Calculated properties

Formula  Symmetry  Case  Method  Result
tetragonal V5RuSi2  No. 115  on the lattice of V5RuGe2  BEEF-vdW  calculated band gap 0.0 eV
La3ZnIn2  P4/mmm  +1.5% biaxial strain in the (001) plane  r2SCAN+SOC  volume 30 Å³/atom